La3RbSe4 in P6_3/mmc, no. 194 was studied in r2SCAN+rVV10, where its net magnetic moment μ equals 0.00 μB per atom.
Within r2SCAN meta-GGA, RuPt8 in I4/mmm is found to have a net magnetic moment μ of 0.62 μB per atom.
InAsSe in Pnma, no. 62 was studied in r2SCAN meta-GGA, where its net magnetic moment μ equals 0.00 μB per atom.
Within r2SCAN meta-GGA, Al4SiC4 in P6_3mc, no. 186 is found to have a net magnetic moment μ of 0.00 μB per atom.
Within r2SCANh, GaInCu2S4 in I-42m, no. 121 is found to have a net magnetic moment μ of 0.00 μB per atom.
cubic TiBaO3 was studied in HSE06 hybrid DFT, where its net magnetic moment μ equals 0.00 μB per atom.
Nd3PS2 in Immm, no. 71 was studied in r2SCAN meta-GGA (remark: 4f moments left out), where its net magnetic moment μ equals 0.00 μB per atom.
Ga6Ca5O14 in Cmc2_1, no. 36 was studied in PBE0, where its net magnetic moment μ equals 0.00 μB per atom.
ordered Cd0.25Zn0.75Te in P-43m, no. 215 was studied in HSE06 hybrid DFT, where its net magnetic moment μ equals 0.00 μB per atom.
Within GGA-PBEsol, ordered Hf0.2Zr0.8N in R-3m, no. 166 is found to have a net magnetic moment μ of 0.00 μB per atom.
Sc2Zr3N4 in R-3m was studied in r2SCAN meta-GGA, where its net magnetic moment μ equals 0.00 μB per atom.
AgTbTe2 in P-42_1m, no. 113 was studied in r2SCANh (remark: 4f moments left out), where its net magnetic moment μ equals 0.00 μB per atom.